compound, case, theory, remark, result
bare Co(0001) surface, "surface Co atom (bonded to H and 9 Co; level with the adsorbate-free surface's top heavy atom; one of 4 alike) beside reacted SiH3(NiPr2) (split into C6H15NSi (on Co) and 2 × H (on Co)), at a coverage of 1.19/nm²", r2SCAN+rVV10, other products may be lower, bond length Co-H 1.76 Å; shortest bond length Co-Co 2.39 Å; longest bond length Co-Co 2.48 Å
clean Si-Co-Si trilayer-terminated CoSi₂(111), "surface Co atom (bonded to H and 7 Si; 0.5 Å below the adsorbate-free surface's top heavy atom) beside reacted SiH3(NEt2) (split into C4H12NSi (on Co and Si) and H (on Co and Si)), at a coverage of 0.91/nm²", r2SCAN+rVV10, other products may be lower, bond length Co-H 1.60 Å; shortest bond length Co-Si 2.22 Å; longest bond length Co-Si 2.38 Å